Computed values

| Formula | Symmetry | System | Method | Remark | Enthalpy of formation [eV/atom] |
|---|---|---|---|---|---|
| tetragonal Ru2Rh2NiAl5 | P4mm | - | PET-OMat-S (machine-learned potential) | - | -0.85 |
| orthorhombic CdH2F4 | Fddd | - | HSE | - | -1.95 |
| hexagonal Nb2Co3Ge | P6_3/mmc | - | GGA-PBEsol | - | -0.39 |
| monoclinic CoCu2Al8 | C2/m | - | HSE | doubtful: it includes the strain energy of another functional's geometry | -0.12 |
| orthorhombic ordered Ge0.25Si0.75 | Pmmn | - | HSE | - | 0.01 |
| orthorhombic ordered Hf0.5Ti0.5Ge2 | Amm2 | - | PET-MAD-S 1.6 (machine-learned potential) | - | -0.44 |
| MnAl6Si2 | P-62m | - | BEEF-vdW | doubtful: it includes the strain energy of another functional's geometry | -0.04 |
| rhombohedral Ti2GaC | R3m | - | PET-MAD-S 1.6 (machine-learned potential) | - | -0.86 |
| Cs4Sn2BrCl3I4 | C2/m | - | PET-OMAD-S+D3(BJ) (machine-learned potential) | - | -1.59 |
| AgSCO3F3 | R-3 | sheet, 1 layer | r2SCAN+D4 | doubtful: it includes the strain energy of another functional's geometry | -1.35 |
| K2BC3N3 | Fdd2 | - | r2SCAN+rVV10 | - | -0.33 |
| Ni2CuAl5 | R3m | - | r2SCAN+rVV10 | - | -0.15 |
| hexagonal Mg2NiSi | P6_3/mmc | - | MS-PBEl | doubtful: it includes the strain energy of another functional's geometry | -0.22 |
| tetragonal YCo2Ge2 | P4/nmm | - | HSE | doubtful: it includes the strain energy of another functional's geometry | -0.37 |
| monoclinic Sr6IrRhC6P4N2 | Pm | - | r²SCAN | - | -0.50 |
| trigonal KGeVCl6 | P312 | - | r²SCAN | - | -1.52 |
| rhombohedral Pt2Sn5 | R-3m | - | OFR2 | doubtful: it includes the strain energy of another functional's geometry | -0.33 |
| tetragonal Zr4PtAg | P4/mmm | - | r2SCAN+SOC | doubtful: it includes the strain energy of another functional's geometry | -0.44 |
| tetragonal Hf2AgZn2 | P4/mbm | - | HSE | doubtful: it includes the strain energy of another functional's geometry | -0.12 |
| tetragonal ordered Hf0.4Zr0.4Ti0.2N | I4mm | - | HSE | doubtful: it includes the strain energy of another functional's geometry | -1.78 |
| In3SbTe2 | Immm | - | SCAN+rVV10 | doubtful: it includes the strain energy of another functional's geometry | -0.25 |
| monoclinic HfTi2Fe3IrRh2Ga3 | Cm | - | r²SCAN | - | -0.57 |
| NiAs-type IrSn | P6_3/mmc | - | GGA-PBEsol | - | -0.22 |
| triclinic ordered Al0.25Ga0.75PS3Se | P1 | - | GGA-PBEsol | - | -0.42 |